MACE-MPA-0 (machine-learned potential) predicts that orthorhombic InAuNi (space group Imma, #74) has a formation energy of -0.1 eV per atom. revTPSS gives hexagonal PtRhZr (space group P63/mmc, #194) a formation energy of -0.9 eV per atom. GGA-PBEsol gives orthorhombic Ga2CaSiP2N2 (space group Fmm2, #42) a formation energy of -0.5 eV per atom. SG4 predicts that GaAl3P3Sb (space group Pmm2) has a formation energy of -0.3 eV per atom. SevenNet-l3i5+D3(BJ) (machine-learned potential) gives double perovskite LuBa2SbO6 a formation energy of -2.8 eV per atom. optB88-vdW predicts that tetragonal Ta2Hf2CN3 (space group P4mm, #99) has a formation energy of -1.6 eV per atom. r²SCAN predicts that Sc3Ti3In2 (space group Amm2) (remark: doubtful: it includes the strain energy of another functional's geometry) has a formation energy of -0.2 eV per atom. GGA-PBEsol predicts that monoclinic Bi2CaS2O2 (space group Cm, #8) has a formation energy of -1.2 eV per atom.